Crystal	Symmetry	System	Method	Remark	Result
rhombohedral K4Er3ScO8	R-3m	N_O, Wyckoff position 18h (0.16, 0.84, 0.56)	DD-RSH-CAM	further charges may be stable; 4f levels left out	(+1/+3) charge transition level above the VBM 2.29 eV; (+1/+3) charge transition level below the CBM 5.02 eV; (0/+1) charge transition level above the VBM 2.77 eV; (0/+1) charge transition level below the CBM 4.53 eV; (−1/0) charge transition level above the VBM 3.84 eV; (−1/0) charge transition level below the CBM 3.47 eV
trigonal Zn2SeS	P3m1	Li_Zn, 1a site (0, 0, 0), most favorable growth conditions for the defect	r²SCAN with HSE06 band edges	-	energy of formation for net charge +1 with the electron chemical potential at the VBM 1.65 eV; energy of formation for net charge 0 with the electron chemical potential at the VBM 0.90 eV; energy of formation for net charge -1 with the electron chemical potential at the VBM 1.02 eV
trigonal zinc sulfide (ZnS)	P3m1	S_Zn, growth environment in which the defect forms most readily, lattice site 1b (1/3, 2/3, 0.13)	r²SCAN with HSE06 band edges	-	energy of formation for net charge +2 with the electron chemical potential at the VBM 1.27 eV; energy of formation for net charge +1 with the electron chemical potential at the VBM 1.62 eV; energy of formation for net charge 0 with the electron chemical potential at the VBM 2.38 eV; energy of formation for net charge -1 with the electron chemical potential at the VBM 4.34 eV; energy of formation for net charge -2 with the electron chemical potential at the VBM 6.35 eV
MnPt2Cu	P4/mmm	(100) surface, ending in PtCu over MnPt	r2SCAN	-	E_vac − E_F 4.99 eV
V3SiC	Cmcm	(130) surface, ending in Si over V	r2SCAN	-	surface energy σ 2.00 J m⁻²
defect chalcopyrite ZnGa2Se4	I-4	Ga vacancy, site 2b at 0 0 0.5, in the growth that favours it most	r²SCAN with HSE06 band edges	further charges may be stable	energy of formation for net charge -3 with the electron chemical potential at the VBM 6.43 eV
orthorhombic Ba6Ge5N2	Pmmn	(011) surface plane, outermost layer Ge, subsurface N	r2SCAN	-	E_vac − E_F 2.61 eV
AuAlTe2	Ibam	Pm on Au's site	r²SCAN+rVV10 with HSE06 band edges	further charges may be stable	ZPL (h⁺ capture at q = +1) 0.85 eV; lattice relaxation energy for hole capture by the +1 charge state 0.44 eV; average phonon energy for hole capture in charge state +1 15 meV; Huang–Rhys factor S (lower bound, hole capture, q = +1) 30.2; classical barrier for nonradiative hole capture in charge state +1 0.10 eV; emission maximum assuming radiative hole capture by a center of charge +1 0.42 eV